Computed values

- the gas-phase abstraction Ir(Me-amd)(CO)2 + NH2 → Ir(CH3NC(CH2)NCH3)(CO)2 + NH3, Me-amd: N,N'-dimethylacetamidinate: ωB97X-D3(BJ) length of the first reactant's carbon–hydrogen bond undergoing reaction 1.10 Å, first-reactant Mayer bond order for the C–H bond that undergoes reaction 0.94, Hirshfeld stockholder charge of the first reactant's iridium atom 0.06 e, reaction-centre C charge in the first reactant by Hirshfeld partitioning -0.10 e
- bixbyite In2O3 [Ia-3], Cd on In's site, charge 0, spin 1/2, on the In site with 6 O at a mean 2.19 Å, about C2 symmetry, nucleus: O with 1 Cd at 2.14 Å and 3 In at 2.19 to 2.24 Å, with the most spin, mean of 2 alike: HSE06 p-projected spin magnetization within the atom's PAW sphere 0.224 electrons
- amorphous indium-gallium oxide (1:5 In:Ga), In atom (bonded to 6 O; 3.95 Å from the defect) at an O vacancy (charge +2; the missing O was bonded to 3 Ga; nearest metals Ga at 1.6 Å, Ga at 2.0 Å, Ga at 2.1 Å, In at 2.9 Å and Ga at 3.6 Å): r2SCAN (remark: not checked against measurements; a learned potential made the glass; without the cell's charged background, about 0.2 eV higher per unit of positive charge; with the core hole its sign may differ) In 1s BE shift (initial state only) vs. mean In BE of the defect-free film 0.08 eV, initial-state In 1s core-level binding energy shift relative to the same atom in the defect-free structure 0.52 eV
- gas-phase dissociation BBr3(NHMe2) → BBr3 + HNMe2: B2GP-PLYP-D3(BJ)//ωB97X-D3(BJ) (remark: not checked against measurements) energy required to break the bond at T = 0 K 1.47 eV
- diamond-cubic Ge [Fd-3m], C on Ge's site next to N on Ge's site, net spin 1 μB at charge 0 and 0 μB at charge -1: HSE06 (remark: from an extrapolated curve; such barriers missed their lab check, and real ones can be far lower) E_b,p (classical, CC diagram, q = -1 before capture) 0.12 eV
- the aqueous cleavage of the Ge-H bond of GeH(GeH3)2-H (a cluster model of germanium) by NH2O⁻, 3 further explicit waters, etchant at 1 mol/L, associative path: ωB97M-V/C-PCM//B3LYP-D4 (remark: this method missed its lab check; ωB97M-V's barriers for Ge and SiGe are far above those from measured etch rates) activation free energy at 25 °C (largest rise from the reactants or any earlier minimum) 114.8 kJ mol⁻¹, base-10 logarithm of the per-bond Eyring rate in s⁻¹ at 25 °C and an etchant concentration of 1 mol L⁻¹ -7.3
- Al–C2H5 bond cleavage in adsorbed Al(C2H5), giving Al* + C2H5*, on Al/Ru-terminated RuAl(110): rev-vdW-DF2 (remark: this method puts whole depositions too far uphill) reaction energy with each species adsorbed separately 0.12 eV
- third transition state in the aqueous cleavage of the Si-Si bond of SiH2-Si on an edge of a ten-atom cage cut from silicon and capped with H, as on a (100) face (a cluster model of silicon) by HF, 3 further explicit waters, etchant at 1 mol/L, associative path; at this point: H transfer: B3LYP-D4/C-PCM Si–Si distance to the leaving group 3.574 Å, magnitude of the imaginary vibrational frequency 536 cm⁻¹
- amorphous Al2O3 capacitor with TiN(001) electrodes, Ti atom (bonded to 1 H at 1.92 Å and 5 N at 2.04 to 2.16 Å; bonded to the added H; 1.9 Å into the electrode from the electrode's outer plane) at interstitial H (3.6 Å into the electrode from the electrode's outer plane) in a stack: LAK ΔSCF on r²SCAN geometries (remark: atoms' shifts narrowly missed their lab check; one small model of the interface; the stack has a lower, rebuilt form) Ti 2p BE shift vs. the same atom without the defect -0.20 eV
- bilayer of MoSiGeN4 (N-Si-N-Mo-N-Ge-N from the bottom) on MoSi2N4 midway between AbBcBbA BaAcAaB and AbBcBbA CbBaBbC stacking, stacking listed bottom to top, anions in uppercase, layers strained to a common in-plane lattice constant: HSE06-D3(BJ) on r²SCAN+rVV10 geometries (remark: not checked against measurements; sensitive to the layer spacing, which this method didn't relax) E_rel (reference: AbBcBbA BaAcAaB stacking) 51.71 meV per unit cell
- gaseous Ta(CH2Ph)Cl4, name: (benzyl)tetrachlorotantalum: binary-encounter-Bethe (BEB) theory on G0W0 levels//ωB97X-D3(BJ) (remark: not checked against measurements) total EI cross section (10 eV) 0.220 Å², total EI cross section (12 eV) 1.34 Å², total EI cross section (15 eV) 5.71 Å², total EI cross section (20 eV) 14.0 Å², total EI cross section (30 eV) 25.2 Å², total EI cross section (50 eV) 33.7 Å²
- HfZrO4 [Pc], N on O's site next to N on O's site, polar orthorhombic phase, Hf and Zr in alternate (001) planes, charge -1, spin 1/2, on the O site with 2 Hf and 1 Zr at a mean 2.11 Å and the O site with 2 Hf and 2 Zr at a mean 2.19 Å, about C1 symmetry, nucleus: N with 2 Zr at 2.09 to 2.20 Å and 2 Hf at 2.11 to 2.18 Å, part of the defect, 2.84 Å from the atom with the most spin: HSE06 (remark: this charge is never the stable one) ¹⁴N isotropic hyperfine coupling constant 6.28 MHz, ¹⁴N dipolar HFCC A_dip (A∥ = A_iso + 2A_dip) 3.43 MHz, ¹⁴N nuclear quadrupole coupling constant -0.99 MHz, electric field gradient asymmetry parameter 0.72, N↑ − N↓ in the atom's Voronoi cell 0.063 electrons, atomic s spin population ρ_s (PAW sphere) 0.003 electrons
- the aqueous oxidation of the Si-Si bond of SiF3-SiH3 (a cluster model of silicon) by H2O2 with HCl, 3 further explicit waters, etchant at 1 mol/L, its parts already together, multistep oxidation: ωB97M-V/SMD//B3LYP-D4 (remark: this method missed its lab check) activation free energy at 25 °C (largest rise from the reactants or any earlier minimum) 64.1 kJ mol⁻¹, log10 of the Eyring rate constant per bond (s⁻¹) at 25 °C and 1 M preassociated etchant 1.6
- amorphous gallium-zinc oxide (1:5 Ga:Zn), Zn atom (with a share of the trapped electrons; neighbours O at 1.87 Å; nearest metal Zn at 2.45 Å; 3.75 Å from the defect) at an O vacancy holding one H (charge -1; as H on metal; the missing O was bonded to 2 Ga and 1 Zn; nearest metals Ga at 1.6 Å, Zn at 2.0 Å, Ga at 2.9 Å, Zn at 3.0 Å and Zn at 3.3 Å): r2SCAN (remark: such values missed their lab check; a learned potential made the glass; metals trap two of the electrons, and in HSE06 such forms are almost never as stable as charge +1) QCC C_Q for Zn-67 -50.8 MHz, quadrupolar asymmetry parameter η_Q 0.10
- amorphous indium-gallium oxide (1:2 In:Ga), In atom (bonded to 6 O; to 5 O without the defect; 2.52 Å from the defect) at interstitial H (charge -1; as a hydroxyl; nearest metals In at 2.5 Å, In at 2.5 Å, Ga at 2.5 Å, Ga at 2.6 Å and In at 2.6 Å): LAK on r²SCAN geometries (remark: such values missed their lab check, which had only other elements; a learned potential made the glass; metals trap two of the electrons, and in HSE06 such forms are almost never as stable as charge +1; the sign means little, as η is near 1) ¹¹⁵In NQCC (C_Q) 174 MHz
- diamond cubic Si [Fd-3m], Ge_{Si}-Au_{Si} pair, charge 0, spin 3/2, about C3v symmetry, nucleus: Au with 3 Si at 2.42 Å and 1 Ge at 2.52 Å, part of the defect and with the most spin: r²SCAN on HSE06 geometries (remark: the ground state is unsure) N↑ − N↓ in the atom's Voronoi cell 0.501 electrons